Relaxed structures from a DFT study of the reaction O-Co(C5H5)* + H2O → O-Co(OH)* + CpH (co-reactant's ligand exchange; following O-H* + CoCp2 → O-Co(C5H5)* + CpH; the grafted Co is bonded to one O and two OH of the surface) on hydroxylated α-Al2O3(0001), with 15.3 bridging OH per nm²

They can include metastable forms and reference structures, such as a clean host or a free molecule. Learned potentials proposed many of the starting structures, and made any amorphous part.

A slab (Al49C5CoH25O84, net moment 3 μB), relaxed in r2SCAN+rVV10 with the first 35 atoms held:
164
Lattice="12.5758 0 0 -6.2879 10.891 0 0 0 25" pbc="T T F"
Al 0.001 0 6
Al 8.085 1.556 6
Al 3.594 3.112 6
Al -0.897 4.668 6
Al 7.187 6.224 6
Al 2.696 7.78 6
Al -1.796 9.335 6
O 11.002 0.59 6.137
O 1.299 1.069 6.137
O 3.871 1.453 6.137
O 6.511 2.146 6.137
O 9.383 2.625 6.137
O -0.621 3.009 6.137
O 2.019 3.702 6.137
O 4.892 4.181 6.137
O 7.464 4.565 6.137
O -2.472 5.258 6.137
O 0.401 5.737 6.137
O 2.972 6.121 6.137
O 5.612 6.814 6.137
O -4.091 7.293 6.137
O -1.519 7.677 6.137
O 1.121 8.369 6.137
O 3.994 8.848 6.137
O 6.565 9.233 6.137
O -3.37 9.925 6.137
O -0.498 10.404 6.137
O 2.074 10.788 6.137
Al 5.39 1.038 7.002
Al 0.899 2.594 7.002
Al 8.984 4.149 7.002
Al 4.492 5.705 7.002
Al 0.001 7.261 7.002
Al -4.49 8.817 7.002
Al 3.594 10.373 7.002
Al 2.695 0.52 7.28
Al 10.781 2.076 7.282
Al 6.29 3.631 7.281
Al 1.795 5.186 7.281
Al -2.694 6.74 7.28
Al 5.391 8.299 7.282
Al 0.9 9.855 7.28
O 4.279 0.065 8.284
O 6.79 0.557 8.282
O 9.6 0.932 8.279
O -0.214 1.62 8.279
O 2.3 2.114 8.274
O 5.108 2.488 8.281
O 7.867 3.175 8.281
O 10.379 3.67 8.276
O 0.614 4.048 8.28
O 3.378 4.734 8.281
O 5.888 5.226 8.278
O 8.697 5.6 8.277
O -1.119 6.293 8.276
O 1.4 6.787 8.276
O 4.206 7.155 8.281
O 6.969 7.845 8.279
O -3.092 8.338 8.279
O -0.284 8.714 8.283
O 2.479 9.4 8.283
O 4.994 9.895 8.28
O -4.772 10.268 8.278
Al 3.594 3.107 9.145
Al 7.186 6.221 9.15
Al -1.8 9.334 9.15
Al 0.007 0.002 9.154
Al 8.09 1.555 9.152
Al -0.906 4.668 9.163
Al 2.696 7.778 9.15
Al 5.392 1.033 9.614
Al 0.893 2.596 9.613
Al 8.981 4.149 9.615
Al 4.489 5.705 9.612
Al -0.009 7.271 9.6
Al -4.493 8.818 9.609
Al 3.603 10.376 9.612
O 0.196 5.66 10.446
O 8.369 0.119 10.462
O 11.192 0.484 10.471
O 1.121 0.968 10.465
O 3.875 1.672 10.466
O 6.695 2.026 10.474
O 9.195 2.52 10.469
O -0.624 3.234 10.453
O 2.215 3.589 10.453
O 4.705 4.077 10.473
O 7.454 4.784 10.461
O -2.288 5.137 10.468
O 2.965 6.337 10.471
O 5.795 6.703 10.465
O 8.29 7.183 10.457
O -1.524 7.896 10.473
O 1.307 8.252 10.478
O 3.82 8.739 10.463
O 6.573 9.464 10.464
O -3.181 9.815 10.464
O -0.673 10.288 10.48
Al 1.746 5.174 11.347
Al 2.703 0.517 11.395
Al 10.786 2.089 11.394
Al 6.292 3.625 11.391
Al -2.722 6.715 11.373
Al 5.415 8.31 11.39
Al 0.925 9.848 11.372
Al -0.014 0.041 11.728
Al 8.066 1.572 11.725
Al 3.576 3.131 11.711
Al 7.146 6.24 11.724
Al 2.731 7.787 11.722
Al -1.818 9.34 11.714
Al -0.872 4.687 11.764
O 6.948 0.414 12.614
O 9.606 1.103 12.574
O -0.413 1.564 12.625
O 2.458 2.01 12.605
O 5.109 2.654 12.571
O 7.657 3.089 12.631
O -2.029 3.56 12.623
O 0.654 4.311 12.571
O 3.176 4.675 12.628
O 6.026 5.105 12.613
O 8.676 5.749 12.556
O -1.404 6.2 12.641
O 4.26 7.315 12.555
O 6.778 7.772 12.622
O -2.972 8.227 12.582
H 7.545 8.369 12.637
O -0.27 8.816 12.615
O 2.287 9.311 12.612
O 5.149 9.79 12.605
O -4.762 10.45 12.574
O -2.202 10.857 12.632
H 4.828 0.593 12.655
H 0.313 2.214 12.664
H 8.41 3.705 12.656
H 3.918 5.309 12.667
O 1.646 6.681 12.688
H -0.804 6.947 12.729
H 3.034 9.933 12.652
H 0.847 7.207 12.815
H 7.373 0.144 13.432
H -1.601 3.294 13.443
H 6.423 4.83 13.443
H 5.519 9.504 13.443
H 9.774 1.385 13.473
H 2.811 1.762 13.463
H 5.277 2.909 13.478
H 8.895 5.952 13.464
H 4.382 7.517 13.482
H -2.689 7.977 13.463
H -0.165 9.225 13.477
H -4.606 10.716 13.479
Co 1.634 4.938 14.079
H 1.067 2.569 15.934
C 1.298 3.624 15.97
H 3.53 3.649 15.95
C 2.597 4.194 15.952
H -0.718 4.568 15.967
C 0.356 4.675 15.987
C 2.46 5.609 15.965
C 1.066 5.904 15.971
H 3.264 6.329 16.006
H 0.628 6.891 15.994

A slab (Al49CoH21O85, net moment 3 μB), relaxed in r2SCAN+rVV10 with the first 35 atoms held:
156
Lattice="12.5758 0 0 -6.2879 10.891 0 0 0 25" pbc="T T F"
Al 0.001 0 6
Al 8.085 1.556 6
Al 3.594 3.112 6
Al -0.897 4.668 6
Al 7.187 6.224 6
Al 2.696 7.78 6
Al -1.796 9.335 6
O 11.002 0.59 6.137
O 1.299 1.069 6.137
O 3.871 1.453 6.137
O 6.511 2.146 6.137
O 9.383 2.625 6.137
O -0.621 3.009 6.137
O 2.019 3.702 6.137
O 4.892 4.181 6.137
O 7.464 4.565 6.137
O -2.472 5.258 6.137
O 0.401 5.737 6.137
O 2.972 6.121 6.137
O 5.612 6.814 6.137
O -4.091 7.293 6.137
O -1.519 7.677 6.137
O 1.121 8.369 6.137
O 3.994 8.848 6.137
O 6.565 9.233 6.137
O -3.37 9.925 6.137
O -0.498 10.404 6.137
O 2.074 10.788 6.137
Al 5.39 1.038 7.002
Al 0.899 2.594 7.002
Al 8.984 4.149 7.002
Al 4.492 5.705 7.002
Al 0.001 7.261 7.002
Al -4.49 8.817 7.002
Al 3.594 10.373 7.002
Al 2.695 0.52 7.28
Al 10.781 2.076 7.282
Al 6.29 3.631 7.281
Al 1.795 5.186 7.281
Al -2.694 6.741 7.28
Al 5.391 8.299 7.282
Al 0.9 9.855 7.28
O 4.279 0.065 8.284
O 6.79 0.557 8.281
O 9.6 0.932 8.279
O -0.213 1.621 8.279
O 2.3 2.115 8.275
O 5.108 2.488 8.28
O 7.867 3.175 8.281
O 10.38 3.67 8.276
O 0.614 4.048 8.281
O 3.378 4.733 8.282
O 5.888 5.226 8.278
O 8.697 5.599 8.277
O -1.118 6.293 8.276
O 1.4 6.787 8.276
O 4.206 7.155 8.281
O 6.969 7.845 8.279
O -3.092 8.338 8.278
O -0.284 8.714 8.283
O 2.479 9.4 8.283
O 4.994 9.895 8.28
O -4.772 10.268 8.277
Al 3.596 3.107 9.145
Al -1.8 9.334 9.15
Al 0.007 0.002 9.154
Al 8.09 1.555 9.152
Al -0.907 4.669 9.163
Al 7.186 6.221 9.15
Al 2.696 7.779 9.15
Al 5.393 1.033 9.614
Al 0.893 2.596 9.613
Al 8.981 4.148 9.616
Al 4.49 5.705 9.612
Al -0.009 7.272 9.599
Al -4.493 8.818 9.609
Al 3.603 10.376 9.612
O 0.197 5.659 10.446
O 8.369 0.119 10.462
O 11.192 0.484 10.47
O 1.122 0.969 10.465
O 3.874 1.672 10.465
O 6.695 2.026 10.473
O 9.196 2.519 10.468
O -0.62 3.237 10.457
O 2.214 3.589 10.46
O 4.704 4.076 10.474
O 7.454 4.784 10.461
O -2.287 5.138 10.467
O 2.966 6.335 10.471
O 5.796 6.704 10.463
O 8.291 7.182 10.456
O -1.524 7.896 10.472
O 1.307 8.251 10.477
O 3.82 8.739 10.463
O 6.573 9.464 10.463
O -3.182 9.815 10.463
O -0.674 10.288 10.479
Al 1.746 5.178 11.34
Al 2.702 0.516 11.393
Al 10.786 2.089 11.395
Al 6.293 3.625 11.393
Al -2.722 6.714 11.374
Al 5.416 8.31 11.391
Al 0.924 9.848 11.373
Al -0.014 0.041 11.728
Al 8.067 1.572 11.725
Al 3.58 3.126 11.71
Al 7.146 6.239 11.724
Al 2.732 7.79 11.722
Al -1.818 9.339 11.714
Al -0.87 4.688 11.766
O 6.945 0.415 12.611
O 9.606 1.104 12.573
O -0.414 1.563 12.623
O 2.466 2.009 12.616
O 5.112 2.654 12.571
O 7.658 3.089 12.629
O -2.031 3.563 12.618
O 0.656 4.317 12.587
O 3.184 4.673 12.633
O 6.023 5.106 12.609
O 8.677 5.749 12.555
O -1.401 6.202 12.638
O 4.261 7.314 12.555
O 6.778 7.772 12.62
O -2.972 8.227 12.58
H 7.545 8.369 12.637
O -0.27 8.814 12.612
O 2.286 9.312 12.611
O 5.148 9.79 12.603
O -4.762 10.452 12.573
O -2.201 10.858 12.629
H 4.833 0.589 12.651
H 0.312 2.212 12.665
H 8.409 3.706 12.656
H 3.924 5.31 12.67
O 1.648 6.678 12.684
H -0.809 6.954 12.726
H 3.032 9.935 12.653
H 0.846 7.199 12.813
H 7.359 0.149 13.437
H 5.517 9.508 13.444
H 9.776 1.371 13.476
H 2.852 1.729 13.45
H 5.278 2.901 13.481
H -1.63 3.298 13.45
H 6.401 4.841 13.45
H 8.895 5.944 13.466
H 4.388 7.508 13.483
H -2.699 7.982 13.466
H -0.165 9.211 13.48
H -4.611 10.716 13.48
Co 1.674 4.936 14.051
O 1.989 5.341 15.77
H 2.281 6.211 16.043

A slab (Al49CoH21O85, net moment 3 μB), relaxed in r2SCAN+rVV10 with the first 35 atoms held:
156
Lattice="12.5758 0 0 -6.2879 10.891 0 0 0 25" pbc="T T F"
Al 0.001 0 6
Al 8.085 1.556 6
Al 3.594 3.112 6
Al -0.897 4.668 6
Al 7.187 6.224 6
Al 2.696 7.78 6
Al -1.796 9.335 6
O 11.002 0.59 6.137
O 1.299 1.069 6.137
O 3.871 1.453 6.137
O 6.511 2.146 6.137
O 9.383 2.625 6.137
O -0.621 3.009 6.137
O 2.019 3.702 6.137
O 4.892 4.181 6.137
O 7.464 4.565 6.137
O -2.472 5.258 6.137
O 0.401 5.737 6.137
O 2.972 6.121 6.137
O 5.612 6.814 6.137
O -4.091 7.293 6.137
O -1.519 7.677 6.137
O 1.121 8.369 6.137
O 3.994 8.848 6.137
O 6.565 9.233 6.137
O -3.37 9.925 6.137
O -0.498 10.404 6.137
O 2.074 10.788 6.137
Al 5.39 1.038 7.002
Al 0.899 2.594 7.002
Al 8.984 4.149 7.002
Al 4.492 5.705 7.002
Al 0.001 7.261 7.002
Al -4.49 8.817 7.002
Al 3.594 10.373 7.002
Al 2.695 0.519 7.281
Al 10.781 2.075 7.281
Al 6.29 3.631 7.282
Al 1.797 5.186 7.278
Al -2.694 6.743 7.28
Al 5.391 8.298 7.283
Al 0.899 9.856 7.28
O 4.276 0.068 8.282
O 6.79 0.561 8.279
O 9.6 0.933 8.279
O -0.213 1.615 8.277
O 2.3 2.113 8.277
O 5.109 2.492 8.283
O 7.868 3.179 8.282
O 10.379 3.673 8.275
O 0.616 4.042 8.274
O 3.379 4.732 8.283
O 5.89 5.225 8.284
O 8.699 5.601 8.282
O -1.122 6.293 8.269
O 1.401 6.786 8.271
O 4.206 7.154 8.282
O 6.971 7.843 8.283
O -3.093 8.339 8.28
O -0.287 8.714 8.28
O 2.48 9.402 8.28
O 4.993 9.891 8.279
O -4.772 10.266 8.279
Al -0.903 4.67 9.145
Al 2.692 7.78 9.148
Al 8.09 1.558 9.152
Al 3.596 3.106 9.151
Al 7.19 6.222 9.154
Al -1.8 9.338 9.154
Al -6.283 10.884 9.152
Al 5.393 1.039 9.615
Al 0.894 2.585 9.607
Al 8.986 4.154 9.619
Al 4.49 5.707 9.613
Al -0.015 7.275 9.599
Al -4.488 8.813 9.617
Al 3.596 10.372 9.612
O -0.633 3.218 10.435
O 0.192 5.64 10.408
O 8.366 0.125 10.46
O 11.191 0.473 10.468
O 1.123 0.962 10.466
O 3.877 1.679 10.469
O 6.695 2.038 10.474
O 9.198 2.522 10.468
O 2.22 3.584 10.456
O 4.696 4.088 10.493
O 7.463 4.79 10.471
O -2.285 5.144 10.486
O 2.963 6.329 10.471
O 5.796 6.703 10.471
O 8.305 7.185 10.479
O -1.524 7.896 10.472
O 1.306 8.261 10.457
O 3.81 8.735 10.464
O 6.57 9.454 10.467
O -3.18 9.811 10.472
O -0.678 10.297 10.466
Al 1.731 5.169 11.304
Al 2.708 0.514 11.391
Al 10.783 2.068 11.388
Al 6.292 3.633 11.398
Al -2.683 6.726 11.418
Al 5.394 8.299 11.393
Al 0.913 9.86 11.382
Al -0.011 0.027 11.725
Al 8.068 1.581 11.725
Al 3.57 3.14 11.73
Al -0.873 4.641 11.725
Al 7.163 6.246 11.722
Al 2.683 7.791 11.72
Al -1.797 9.339 11.723
O 0.658 4.237 12.518
O 6.943 0.447 12.608
O 9.606 1.095 12.569
O -0.41 1.55 12.618
O 2.471 1.999 12.625
H 0.31 2.208 12.649
O 5.109 2.671 12.579
O 7.664 3.099 12.635
O -2.025 3.538 12.622
O 6.038 5.117 12.617
O 8.69 5.778 12.607
O -1.263 6.194 12.585
O 1.536 6.67 12.597
H 0.631 7.038 12.615
O 4.21 7.306 12.571
O 6.764 7.768 12.632
O -2.928 8.218 12.622
H 7.509 8.392 12.648
O -0.245 8.877 12.57
O 2.283 9.319 12.613
O 5.145 9.78 12.607
H 3.038 9.931 12.645
O -4.76 10.438 12.575
O -2.203 10.864 12.629
H 4.843 0.581 12.651
H 8.417 3.713 12.673
O 3.147 4.682 12.699
H 3.876 5.335 12.703
H 7.336 0.161 13.437
H 2.888 1.696 13.435
H -1.59 3.257 13.432
H 6.438 4.836 13.443
H 5.523 9.499 13.443
H 9.776 1.371 13.469
H 5.299 2.9 13.488
H -1.222 6.139 13.546
H 8.766 6.112 13.501
H 4.328 7.574 13.483
H -2.573 8.029 13.492
H -0.088 9.135 13.478
H -4.612 10.723 13.477
Co 1.522 5.085 13.97
O 0.366 5.763 15.223
H 0.283 5.283 16.052

A slab (Al49CoH21O85, net moment 3 μB), relaxed in r2SCAN+rVV10 with the first 35 atoms held:
156
Lattice="12.5758 0 0 -6.2879 10.891 0 0 0 25" pbc="T T F"
Al 0.001 0 6
Al 8.085 1.556 6
Al 3.594 3.112 6
Al -0.897 4.668 6
Al 7.187 6.224 6
Al 2.696 7.78 6
Al -1.796 9.335 6
O 11.002 0.59 6.137
O 1.299 1.069 6.137
O 3.871 1.453 6.137
O 6.511 2.146 6.137
O 9.383 2.625 6.137
O -0.621 3.009 6.137
O 2.019 3.702 6.137
O 4.892 4.181 6.137
O 7.464 4.565 6.137
O -2.472 5.258 6.137
O 0.401 5.737 6.137
O 2.972 6.121 6.137
O 5.612 6.814 6.137
O -4.091 7.293 6.137
O -1.519 7.677 6.137
O 1.121 8.369 6.137
O 3.994 8.848 6.137
O 6.565 9.233 6.137
O -3.37 9.925 6.137
O -0.498 10.404 6.137
O 2.074 10.788 6.137
Al 5.39 1.038 7.002
Al 0.899 2.594 7.002
Al 8.984 4.149 7.002
Al 4.492 5.705 7.002
Al 0.001 7.261 7.002
Al -4.49 8.817 7.002
Al 3.594 10.373 7.002
Al 2.695 0.519 7.28
Al 10.781 2.075 7.281
Al 6.29 3.631 7.281
Al 1.796 5.187 7.28
Al -2.694 6.743 7.28
Al 5.39 8.298 7.282
Al 0.9 9.855 7.281
O 4.276 0.067 8.281
O 6.791 0.561 8.279
O 9.6 0.933 8.279
O -0.213 1.617 8.278
O 2.299 2.113 8.275
O 5.109 2.49 8.28
O 7.869 3.178 8.283
O 10.38 3.672 8.277
O 0.615 4.045 8.278
O 3.378 4.732 8.281
O 5.891 5.225 8.28
O 8.699 5.601 8.28
O -1.121 6.292 8.274
O 1.399 6.785 8.276
O 4.206 7.154 8.282
O 6.971 7.844 8.281
O -3.092 8.338 8.279
O -0.286 8.713 8.28
O 2.479 9.401 8.281
O 4.993 9.892 8.28
O -4.773 10.266 8.279
Al 3.596 3.107 9.146
Al -0.904 4.67 9.15
Al 7.188 6.222 9.148
Al 8.09 1.556 9.152
Al 2.694 7.78 9.156
Al -1.799 9.338 9.151
Al -6.284 10.887 9.154
Al 5.394 1.038 9.613
Al 0.897 2.587 9.608
Al 8.984 4.151 9.616
Al 4.486 5.706 9.612
Al -0.009 7.273 9.603
Al -4.491 8.817 9.614
Al 3.596 10.371 9.614
O -0.625 3.224 10.445
O 0.19 5.644 10.435
O 8.367 0.125 10.462
O 11.191 0.476 10.468
O 1.122 0.961 10.465
O 3.875 1.675 10.463
O 6.698 2.037 10.471
O 9.2 2.522 10.469
O 2.215 3.585 10.456
O 4.704 4.08 10.476
O 7.466 4.791 10.471
O -2.291 5.139 10.485
O 2.96 6.333 10.47
O 5.796 6.704 10.464
O 8.304 7.187 10.472
O -1.52 7.892 10.474
O 1.304 8.259 10.466
O 3.808 8.736 10.467
O 6.568 9.455 10.467
O -3.18 9.809 10.469
O -0.677 10.296 10.464
Al 1.746 5.171 11.336
Al 2.706 0.512 11.392
Al 10.784 2.073 11.387
Al 6.294 3.631 11.397
Al -2.69 6.729 11.394
Al 5.39 8.3 11.394
Al 0.915 9.86 11.385
Al -0.013 0.027 11.726
Al 8.071 1.583 11.725
Al 3.579 3.127 11.714
Al -0.855 4.647 11.73
Al 7.157 6.244 11.711
Al 2.677 7.785 11.735
Al -1.797 9.344 11.719
O 6.947 0.448 12.61
O 9.61 1.106 12.57
O -0.409 1.554 12.618
O 2.467 2.003 12.616
O 5.114 2.663 12.571
O 7.663 3.1 12.633
O -2.012 3.55 12.635
O 0.66 4.267 12.569
O 3.179 4.675 12.638
O 6.032 5.117 12.605
O 8.679 5.803 12.632
O -1.294 6.193 12.619
O 1.558 6.654 12.635
O 4.216 7.306 12.563
O 6.765 7.767 12.626
O -2.925 8.221 12.622
H 7.503 8.399 12.641
O -0.249 8.884 12.576
O 2.282 9.32 12.619
O 5.141 9.783 12.604
H 3.043 9.925 12.647
O -4.761 10.436 12.573
O -2.205 10.866 12.625
H 4.835 0.59 12.65
H 0.321 2.201 12.653
H 8.413 3.715 12.689
H 3.913 5.32 12.668
H 0.646 6.996 12.682
H 7.344 0.169 13.439
H 2.859 1.716 13.444
H -1.562 3.226 13.422
H 6.408 4.848 13.446
H 9.775 1.372 13.474
H 5.29 2.891 13.483
H -1.651 5.923 13.468
H 8.658 6.27 13.47
H 4.346 7.51 13.489
H -2.514 8.023 13.465
H -0.107 9.189 13.472
H 5.499 9.505 13.45
H -4.605 10.702 13.479
Co 1.644 4.96 14.028
O 1.805 5.478 15.74
H 1.978 6.396 15.955

A slab (Al49CoH21O85, net moment 3 μB), relaxed in r2SCAN+rVV10 with the first 35 atoms held:
156
Lattice="12.5758 0 0 -6.2879 10.891 0 0 0 25" pbc="T T F"
Al 0.001 0 6
Al 8.085 1.556 6
Al 3.594 3.112 6
Al -0.897 4.668 6
Al 7.187 6.224 6
Al 2.696 7.78 6
Al -1.796 9.335 6
O 11.002 0.59 6.137
O 1.299 1.069 6.137
O 3.871 1.453 6.137
O 6.511 2.146 6.137
O 9.383 2.625 6.137
O -0.621 3.009 6.137
O 2.019 3.702 6.137
O 4.892 4.181 6.137
O 7.464 4.565 6.137
O -2.472 5.258 6.137
O 0.401 5.737 6.137
O 2.972 6.121 6.137
O 5.612 6.814 6.137
O -4.091 7.293 6.137
O -1.519 7.677 6.137
O 1.121 8.369 6.137
O 3.994 8.848 6.137
O 6.565 9.233 6.137
O -3.37 9.925 6.137
O -0.498 10.404 6.137
O 2.074 10.788 6.137
Al 5.39 1.038 7.002
Al 0.899 2.594 7.002
Al 8.984 4.149 7.002
Al 4.492 5.705 7.002
Al 0.001 7.261 7.002
Al -4.49 8.817 7.002
Al 3.594 10.373 7.002
Al 2.695 0.519 7.28
Al 10.78 2.076 7.282
Al 6.29 3.631 7.281
Al 1.795 5.186 7.28
Al -2.694 6.741 7.28
Al 5.391 8.299 7.282
Al 0.9 9.856 7.28
O 4.279 0.065 8.283
O 6.79 0.558 8.282
O 9.6 0.933 8.278
O -0.214 1.62 8.279
O 2.3 2.112 8.271
O 5.109 2.487 8.279
O 7.867 3.176 8.281
O 10.38 3.67 8.276
O 0.613 4.048 8.28
O 3.377 4.735 8.281
O 5.888 5.226 8.277
O 8.698 5.6 8.278
O -1.117 6.293 8.278
O 1.4 6.788 8.278
O 4.205 7.155 8.282
O 6.97 7.845 8.278
O -3.091 8.338 8.279
O -0.284 8.714 8.284
O 2.478 9.401 8.284
O 4.994 9.895 8.28
O -4.772 10.267 8.277
Al 3.596 3.106 9.143
Al -1.8 9.335 9.15
Al 0.007 0 9.155
Al 8.09 1.557 9.152
Al -0.907 4.668 9.164
Al 7.186 6.221 9.15
Al 2.695 7.781 9.151
Al 5.392 1.035 9.616
Al 0.891 2.59 9.608
Al 8.98 4.151 9.617
Al 4.489 5.705 9.612
Al -0.008 7.274 9.601
Al -4.492 8.818 9.61
Al 3.603 10.378 9.612
O 2.214 3.582 10.442
O 8.37 0.123 10.46
O 11.192 0.485 10.47
O 1.121 0.965 10.464
O 3.874 1.672 10.466
O 6.695 2.029 10.474
O 9.197 2.522 10.469
O -0.618 3.237 10.457
O 4.703 4.075 10.469
O 7.453 4.785 10.462
O -2.285 5.139 10.469
O 0.202 5.661 10.451
O 2.957 6.34 10.474
O 5.795 6.705 10.462
O 8.291 7.183 10.457
O -1.522 7.896 10.476
O 1.305 8.253 10.485
O 3.82 8.739 10.462
O 6.572 9.462 10.463
O -3.18 9.815 10.463
O -0.673 10.289 10.48
Al 1.756 5.156 11.319
Al 2.703 0.517 11.398
Al 10.788 2.09 11.394
Al 6.289 3.626 11.398
Al -2.722 6.717 11.376
Al 5.416 8.31 11.394
Al 0.926 9.856 11.372
Al -0.013 0.039 11.729
Al 8.067 1.579 11.725
Al 3.575 3.131 11.712
Al 7.146 6.239 11.723
Al 2.734 7.796 11.725
Al -1.817 9.342 11.714
Al -0.87 4.69 11.768
O 6.946 0.421 12.611
O 9.607 1.107 12.573
O -0.411 1.563 12.622
O 2.451 2.013 12.599
O 5.103 2.662 12.576
O 7.655 3.093 12.63
O -2.025 3.562 12.622
O 0.664 4.331 12.58
O 3.168 4.69 12.597
O 6.016 5.112 12.601
H 3.923 5.306 12.641
O 8.677 5.75 12.556
O -1.401 6.203 12.644
O 4.258 7.318 12.554
O 6.778 7.771 12.62
O -2.97 8.228 12.582
H 7.543 8.371 12.638
O -0.268 8.823 12.62
O 2.289 9.323 12.606
O 5.147 9.791 12.601
H 3.036 9.946 12.649
O -4.762 10.449 12.573
O -2.203 10.858 12.631
H 4.824 0.598 12.659
H 0.326 2.2 12.661
H 8.402 3.716 12.659
O 1.627 6.732 12.735
H -0.794 6.945 12.718
H 0.85 7.304 12.829
H 7.364 0.156 13.435
H -1.615 3.288 13.447
H 5.501 9.508 13.447
H 9.774 1.376 13.476
H 2.781 1.786 13.471
H 5.252 2.912 13.488
H 6.359 4.859 13.461
H 8.885 5.951 13.468
H 4.387 7.473 13.489
H -2.69 7.981 13.465
H -0.174 9.242 13.48
H -4.602 10.703 13.481
Co 1.628 5.1 14.013
O 2.457 4.954 15.618
H 1.89 5.08 16.385

A slab (Al49CoH21O85, net moment 3 μB), relaxed in r2SCAN+rVV10 with the first 35 atoms held:
156
Lattice="12.5758 0 0 -6.2879 10.891 0 0 0 25" pbc="T T F"
Al 0.001 0 6
Al 8.085 1.556 6
Al 3.594 3.112 6
Al -0.897 4.668 6
Al 7.187 6.224 6
Al 2.696 7.78 6
Al -1.796 9.335 6
O 11.002 0.59 6.137
O 1.299 1.069 6.137
O 3.871 1.453 6.137
O 6.511 2.146 6.137
O 9.383 2.625 6.137
O -0.621 3.009 6.137
O 2.019 3.702 6.137
O 4.892 4.181 6.137
O 7.464 4.565 6.137
O -2.472 5.258 6.137
O 0.401 5.737 6.137
O 2.972 6.121 6.137
O 5.612 6.814 6.137
O -4.091 7.293 6.137
O -1.519 7.677 6.137
O 1.121 8.369 6.137
O 3.994 8.848 6.137
O 6.565 9.233 6.137
O -3.37 9.925 6.137
O -0.498 10.404 6.137
O 2.074 10.788 6.137
Al 5.39 1.038 7.002
Al 0.899 2.594 7.002
Al 8.984 4.149 7.002
Al 4.492 5.705 7.002
Al 0.001 7.261 7.002
Al -4.49 8.817 7.002
Al 3.594 10.373 7.002
Al 2.695 0.52 7.28
Al 10.781 2.076 7.282
Al 6.29 3.631 7.281
Al 1.795 5.186 7.281
Al -2.694 6.741 7.28
Al 5.391 8.299 7.282
Al 0.9 9.855 7.28
O 4.279 0.065 8.283
O 6.79 0.557 8.281
O 9.6 0.932 8.279
O -0.213 1.621 8.279
O 2.3 2.115 8.275
O 5.108 2.488 8.28
O 7.867 3.175 8.281
O 10.38 3.67 8.276
O 0.614 4.048 8.281
O 3.378 4.733 8.281
O 5.888 5.226 8.278
O 8.697 5.599 8.277
O -1.118 6.293 8.275
O 1.4 6.787 8.276
O 4.206 7.155 8.28
O 6.97 7.845 8.279
O -3.092 8.338 8.278
O -0.284 8.714 8.283
O 2.48 9.4 8.282
O 4.995 9.896 8.28
O -4.772 10.268 8.277
Al 3.596 3.107 9.146
Al 2.695 7.779 9.149
Al -1.8 9.334 9.149
Al 0.007 0.002 9.154
Al 8.09 1.555 9.152
Al -0.907 4.669 9.163
Al 7.186 6.221 9.15
Al 5.392 1.033 9.614
Al 0.893 2.596 9.613
Al 8.981 4.149 9.616
Al 4.49 5.705 9.611
Al -0.009 7.272 9.599
Al -4.493 8.818 9.609
Al 3.603 10.376 9.612
O 0.197 5.658 10.446
O 8.368 0.119 10.461
O 11.192 0.484 10.47
O 1.122 0.968 10.465
O 3.874 1.673 10.465
O 6.695 2.026 10.473
O 9.196 2.519 10.468
O -0.62 3.236 10.458
O 2.213 3.589 10.46
O 4.703 4.076 10.474
O 7.453 4.784 10.46
O -2.287 5.137 10.467
O 2.966 6.336 10.47
O 5.796 6.704 10.463
O 8.291 7.182 10.456
O -1.524 7.896 10.472
O 1.308 8.253 10.476
O 3.821 8.739 10.462
O 6.573 9.464 10.462
O -3.181 9.815 10.463
O -0.674 10.288 10.479
Al 1.746 5.179 11.341
Al 2.703 0.516 11.393
Al 10.786 2.089 11.395
Al 6.292 3.625 11.393
Al -2.722 6.714 11.375
Al 5.416 8.31 11.39
Al 0.924 9.849 11.372
Al -0.014 0.04 11.728
Al 8.066 1.572 11.725
Al 3.578 3.129 11.712
Al 7.146 6.239 11.724
Al 2.734 7.791 11.72
Al -1.818 9.338 11.714
Al -0.87 4.687 11.766
O 6.944 0.415 12.611
O 9.606 1.103 12.573
O -0.414 1.562 12.624
O 2.465 2.008 12.615
O 5.111 2.655 12.571
O 7.657 3.089 12.629
O -2.031 3.562 12.618
O 0.656 4.317 12.588
O 3.179 4.676 12.633
O 6.023 5.107 12.608
O 8.676 5.749 12.555
O -1.404 6.2 12.639
O 4.26 7.314 12.554
O 6.778 7.772 12.62
O -2.972 8.226 12.58
H 7.545 8.369 12.637
O -0.269 8.813 12.612
O 2.287 9.312 12.61
O 5.149 9.789 12.603
O -4.762 10.451 12.573
O -2.201 10.857 12.629
H 4.834 0.588 12.651
H 0.313 2.209 12.668
H 8.409 3.706 12.656
H 3.922 5.31 12.671
O 1.641 6.683 12.679
H -0.811 6.95 12.741
H 3.032 9.936 12.652
H 0.841 7.212 12.795
H 7.356 0.15 13.437
H 2.852 1.728 13.449
H 6.4 4.842 13.45
H 5.518 9.508 13.443
H 9.776 1.369 13.477
H 5.278 2.9 13.48
H -1.629 3.299 13.451
H 8.895 5.942 13.465
H 4.39 7.508 13.482
H -2.703 7.984 13.467
H -0.163 9.213 13.479
H -4.61 10.715 13.48
Co 1.657 4.968 14.048
O 1.993 5.445 15.746
H 2.315 6.324 15.949
